orthorhombic ZrCoSi (space group Pnma, no. 62), aluminum-on-silicon substitution, substitution level 1/8 | DFT (r2SCAN) | density of states within about 0.4 eV of the Fermi energy 0.651 states/eV per atom
triclinic FrBrCl₃ (space group P1, no. 1), neutral chlorine vacancy defect (site 1 of 6), 30-site supercell | TASK | total spin moment ms of the cell 1.002 Bohr magnetons | highest spin magnetic moment among all atomic sites 0.443 Bohr magnetons
orthorhombic La₄RuIr (space group Cmmm, no. 65), (1 0 0) face, film 18.8 angstroms in thickness | HISS+SOC | density of states within about 0.2 eV of the Fermi energy 0.455 states/eV per atom
monoclinic LaLuNb₂O₈ (space group P2, no. 3), fluorine-on-oxygen substitution (site 1 of 4), substitution level 1/16 | hybrid DFT (HSE06) (remark: doubtful: the cells may differ in a second way, such as a distortion that only some of them made, so their differences needn't come from the stated change) | average distance from the dopant atom to the nearest neighboring atom 2.134 Å | ΔV/V (per-atom volumes) 1.295 %
tetragonal Y₅PtAu₄ (space group P4/mmm, no. 123) | DFT (PBEsol) | computed energy gap 0.00 eV
monoclinic RuAsTe (space group P2₁/c, no. 14) | DFT (r2SCAN) | minimum interatomic distance 2.427 Å
monoclinic ordered In₀.₆₂₅Al₀.₃₇₅Sb (space group Cm, no. 8) | DFT (PBEsol) | lattice constant a 7.820 Å | lattice constant b 4.515 Å | unit cell dimension c 29.57 Å
KNaTeBr6 (space group P312), (11-20) surface, 7.3 Å film | DFT (PBEsol) | surface energy per unit area 0.15 J/m²